{"compound": "diamond cubic Si", "space_group": "Fd-3m", "system": "C on Si's site next to Te on Si's site, charge 0, atom: Si with 3 Si at 2.32 to 2.35 Å and 1 Te at 2.58 Å, 2.6 Å from the defect", "method": "r2SCAN ΔSCF", "remark": "such values missed their lab check; one k-point can split like atoms by about 0.3 eV; the frozen core may make Si's shifts 10 to 20% too large", "ΔEB(Si 2p) relative to the perfect crystal [eV]": 0.48, "initial-state contribution to the Si 2p core-level shift relative to the perfect crystal [eV]": 0.57, "screening contribution to the Si 2p binding-energy shift with respect to the pristine crystal [eV]": -0.09}
{"compound": "substitutional N on the O site in amorphous In-Zn-O (In:Zn = 1:1)", "system": "O site originally coordinated by four In atoms at 2.10, 2.14, 2.17 and 2.18 Å", "method": "r²SCAN", "remark": "a learned potential made the glass; not checked against measurements, and a related check on crystals missed; the RPA puts such levels lower in energy; one site in one model", "(-/+) charge transition level below the CBM [eV]": 0.26}